Compound; Symmetry; Theory; Result
FeNi3Pt4; I4/mmm; r2SCAN meta-GGA; "magnetic moment at the Fe site 3.44 μ_B; magnetic moment at the Pt site 0.42 μ_B"
K₃PuO₄(OH)₂·2H₂O; P2₁/c, no. 14; r2SCAN meta-GGA; magnetic moment at the Pu site 0.95 μ_B
Ba3CaRh2O9; P-3m1; r2SCAN meta-GGA; magnetic moment at the Rh site 0.90 μ_B
BaAcMnO₄; I4mm, no. 107; r2SCAN+U; magnetic moment at the Mn site 3.53 μ_B
WFe₄Zn; F4̄3m, no. 216; r2SCAN meta-GGA; "magnetic moment at the W site -0.94 μ_B; magnetic moment at the Fe site 2.33 μ_B; magnetic moment at the Zn site -0.07 μ_B"
Sc₈IrIn₂; Immm, no. 71; r2SCAN meta-GGA; "magnetic moment at the Ir site -0.06 μ_B; magnetic moment at the In site -0.07 μ_B"
Fe₂Pd₈Te; C2/m, no. 12; r2SCAN meta-GGA; magnetic moment at the Fe site 3.51 μ_B
TlCeCdBr₆; P3̄1c, no. 163; r2SCAN+U; magnetic moment at the Ce site 1.01 μ_B
KNa₂PuI₆; R3, no. 146; r2SCAN+U; magnetic moment at the Pu site 4.93 μ_B
Cu₂PuCl₆; P2₁/c, no. 14; r2SCAN+U+rVV10; "magnetic moment at the Cu site -0.05 μ_B; magnetic moment at the Pu site 3.97 μ_B"
V₈Fe; I4/mmm, no. 139; r2SCAN meta-GGA; magnetic moment at the Fe site -1.64 μ_B
Sc2TaMn5B2; P4/mbm; r2SCAN meta-GGA; "magnetic moment at the Sc site -0.31 μ_B; magnetic moment at the Ta site -0.71 μ_B; magnetic moment at the B site -0.23 μ_B"